First-principles data

Within PBEsol, a copper-for-iron substitution in perovskite strontium ferrate(IV) (on 1 of 8 sublattice sites) is found to have a DOS near EF (about ±0.4 eV) of 0.247 states/eV per atom, a total magnetic moment per cell of 23.18 μ_B and a highest spin magnetic moment among all atomic sites of 2.554 μ_B. Within LAK, TaNb2SiC4 in P3m1 is found to have a DOS near EF (about ±0.4 eV) of 0.386 states/eV per atom. Neutral titanium on the zirconium site (site 3 of 3) in ordered Zr0.625Ti0.375N in P2/m (32-atom supercell) was studied in PBEsol, where its DOS near EF (about ±0.4 eV) equals 0.382 states/eV per atom. A neutral O interstitial in Sr2Ir3AgGa4 in P-4m2 (30-atom cell) was studied in PBEsol, where its DOS near EF (about ±0.4 eV) equals 0.439 states/eV per atom. Within HSE06, InAl2C in P63/mmc is found to have a DOS near EF (about ±0.4 eV) of 0.141 states/eV per atom. A cadmium-for-aluminum substitution (3-fold site) in PdAl3 in P2_1/m (with 3.33% cadmium) was studied in PBEsol, where its DOS near EF (about ±0.4 eV) equals 0.273 states/eV per atom. BaIr2 in P4_332 was studied in TASK, where its DOS near EF (about ±0.4 eV) equals 0.561 states/eV per atom. Within r²SCAN, a neutral hydrogen interstitial in ordered Zr0.25Ti0.75Fe in P4/mmm (32-atom supercell) is found to have a DOS near EF (about ±0.4 eV) of 0.468 states/eV per atom, a spin polarization P close to the Fermi level of 31.59 %, a total magnetic moment per cell of 2.181 μ_B and a highest spin magnetic moment among all atomic sites of 0.961 μ_B. A cobalt-for-palladium substitution in ScPdAg in I4mm (on 1 of 9 sublattice sites) was studied in r²SCAN, where its DOS near EF (about ±0.4 eV) equals 0.511 states/eV per atom, its spin polarization P close to the Fermi level equals -1.31 %, its total magnetic moment per cell equals 1.632 μ_B and its highest spin magnetic moment among all atomic sites equals 1.875 μ_B. Within r²SCAN, an arsenic-for-germanium substitution (site 1 of 2) in SrLaIr4Ge4 in P4/mmm (on 1 of 16 sublattice sites) is found to have a DOS near EF (about ±0.4 eV) of 0.360 states/eV per atom. La3TiBi5 in P6_3/mcm was studied in vdW-DF2, where its DOS near EF (about ±0.4 eV) equals 0.521 states/eV per atom. Within HSE06, a niobium-for-zirconium substitution in Zr2TiIn in P4/mmm (on 1 of 16 sublattice sites) is found to have a DOS near EF (about ±0.4 eV) of 0.797 states/eV per atom. A lead-for-tin substitution in D019 Ti3Sn (on 1 of 6 sublattice sites) was studied in AM05, where its DOS near EF (about ±0.4 eV) equals 1.242 states/eV per atom. Within r²SCAN, a zinc-for-germanium substitution in ScFeGe in I4/mmm (on 1 of 10 sublattice sites) (remark: doubtful: it relaxed to a cell whose proportions differ from the given one's by over 8%) is found to have a DOS near EF (about ±0.4 eV) of 0.765 states/eV per atom, a spin polarization P close to the Fermi level of -23.76 %, a total magnetic moment per cell of 24.4 μ_B and a highest spin magnetic moment among all atomic sites of 2.820 μ_B. Within LDA, a tin-for-germanium substitution (site 2 of 4) in Ta5V5Ge6 in Amm2 (on 1 of 12 sublattice sites) is found to have a DOS near EF (about ±0.4 eV) of 0.714 states/eV per atom. Pb substituting for Al in Pd3Ag2Al in C2/m (1 in 6) was studied in r²SCAN, where its DOS near EF (about ±0.4 eV) equals 0.268 states/eV per atom.